DFT results

An N atom (in CH3N; bonded to C, and to 3 Rh of the surface) of the adsorbed product of the step NMe2* → NMe* + CH3* (earlier: NMe2 is adsorbed alone) on bare Rh(111) (coverage 1.01 per nm²) was studied in r2SCAN+rVV10 (remark: the product may have lower forms), where its bond distance R(N–C) equals 1.45 Å, its interatomic distance of the N-Rh bond (adsorbate to substrate) equals 1.97 Å and its z − z(top heavy atom of the adsorbate-free surface) equals 1.3 Å.
Within r2SCAN+rVV10, an N atom (in C8H25HfN4; bonded to 2 C and Hf, and to Ge of the surface) of reacted Hf(NMe2)4 (turned into C8H26HfN4O (with H2O from the slab, on Ge and O)) on Ge(100)-(2×1) with every dimer capped by one OH and one H, the OH groups aligned on one side of the row (at a coverage of 0.78/nm²) (remark: other products may be lower) is found to have a bond distance R(N–C) of 1.48 Å, a bond distance R(N–Hf) of 2.45 Å, an interatomic distance of the N-Ge bond (adsorbate to substrate) of 1.95 Å and a z − z(top heavy atom of the adsorbate-free surface) of 0.2 Å.
Within r2SCAN+rVV10, an N atom (in C4H13N2Si; bonded to 2 C and Si) of the adsorbed product of the step O-H* + SiH(NMe2)3 → O-SiH(NMe2)2* + HNMe2 on hydroxylated (-111) surface of monoclinic HfO2 (2.3 terminal OH/nm², 2.3 bridging OH/nm², 2.3 H2O/nm²) (at a coverage of 0.76/nm²) (remark: the product may have lower forms) is found to have a bond distance R(N–C) of 1.45 Å, a bond distance R(N–Si) of 1.71 Å and a z − z(top heavy atom of the adsorbate-free surface) of 2.3 Å.